Computed values

Na3AgO2 (Ibam); r²SCAN; bulk modulus 58 GPa
NaNbO3 (R3c); r²SCAN; binding energy of a hydrogen-like donor 34.0 meV; orbital radius of a hydrogen-like donor 5.0 Å; static permittivity that screens a point charge 38.8
(10$\bar{1}$4)-oriented ordered DySe$_{0.5}$S$_{0.5}$ surface (R$\bar{3}$m); PET-MAD, on structures that it relaxed and DFT didn't (remark: on (10−14), next to Dy); barrier to splitting gaseous N2 by a learned potential, which relaxed the structures 2.16 eV
Ir$_2$LuSi (I4$_1$/amd); r²SCAN; spin polarisation of the current, negative for the minority spin 0.00 %; lowest plasma frequency of any direction 2.01 eV; highest plasma frequency of any direction 3.00 eV; resistivity times mean free path 25.7 10⁻¹⁶ Ω m²; resistivity times mean free path, along the best axis 21.4 10⁻¹⁶ Ω m²; resistivity times mean free path, along the worst axis 43.2 10⁻¹⁶ Ω m²
(012)-oriented Zr$_5$Pb$_5$O$_{14}$ surface (P1); r2SCAN+U+rVV10 (remark: perhaps lowered by a distortion); surface energy 1.02 J/m2
AgSrP (P6$_3$/mmc); r²SCAN (remark: another defect is cheaper); energy of the cheapest swap of two unlike atoms 3.80 eV
(001)-oriented GaGe$_2$Bi surface (I$\bar{4}$2d); r2SCAN+rVV10; surface energy 0.72 J/m2
Cu3Ti-type SnCu$_3$, interstitial N (N$_{i}$); r²SCAN; binding energy of one added N atom -1.80 eV; volume that one added N atom takes up 14.8 Å³; change of the cell's net moment with one N atom added 0.00 μB
Ru$_2$LiB$_2$ (Cmmm); r²SCAN; formation energy -0.23 eV/atom
Mn2ErGe2(001) surface (I4/mmm, tetragonal); r2SCAN+rVV10; work function 3.36 eV
Mg2VO3 (I4/mmm), ion: Cu, by: interstitial, directions: 1; HSE06 (on a learned potential's structures, which DFT didn't relax again where its forces were small, with any size correction from that potential's own relaxations, and in HSE06's lattice); migration barrier for interstitial Cu along the easiest path, by HSE06 0.237 eV
SrTa4O11 (P6322); G0W0 with spin-orbit coupling; computed band gap 5.25 eV